First-principles data

Compound  Symmetry  Case  Theory  Distance between the Si-C neighbours that the load stretches most (at 17.5% shear strain) [Å]  Distance between the Si-C neighbours that the load stretches most (at 21% shear strain) [Å]  Distance between the Si-C neighbours that the load stretches most (at 24.5% shear strain) [Å]  Distance between the Si-C neighbours that the load stretches most (at 28% shear strain) [Å]  Distance between the Si-C neighbours that the load stretches most (at 31.5% shear strain) [Å]  Distance between the Si-C neighbours that the load stretches most (at 35% shear strain) [Å]
SiC  F-43m  in shear on (001) along [100], other stresses relaxed  r2SCAN meta-GGA  1.978  1.999  2.019  2.039  2.061  2.082